r2SCAN+rVV10 and r2SCAN gives ordered Ba0.25Ca0.75Te (#194) a mean longitudinal optical phonon energy of 25 meV. r2SCAN+rVV10 and r2SCAN gives rock-salt CaTe (#225) a mean longitudinal optical phonon energy of 28 meV. r2SCAN gives Bi1 La3 O4 Se3 (#38) a mean longitudinal optical phonon energy of 28 meV. r2SCAN gives P5 Tm1 (#11) a mean longitudinal optical phonon energy of 24 meV. r2SCAN predicts that Ca2GaVO6 (P21/c) has a mean longitudinal optical phonon energy of 80 meV. r2SCAN predicts that CuAu-ordered InGaP2 (P-4m2) has a mean longitudinal optical phonon energy of 44 meV. r2SCAN+rVV10 and r2SCAN predicts that S (#154) has a mean longitudinal optical phonon energy of 24 meV. r2SCAN+rVV10 and r2SCAN gives ordered MgTe0.5Se0.5 (#160) a mean longitudinal optical phonon energy of 39 meV.